DFT results

compound  symmetry  theory  remark  mixing energy relative to Ca5Se4Te and Cd5Se4Te in the I4/m structure [meV/atom]
monoclinic Ca3Cd2Se4Te  Cm  optB88-vdW  doubtful: the cell and its end members may not have kept one structure  10.78